Crystal, Space group, experiment, Method, Calculated band gap [eV]
MoIr, P4/mmm, "MoIr (Pmma): band gap 0 eV (a metal, no gap)", HSE06, 0.00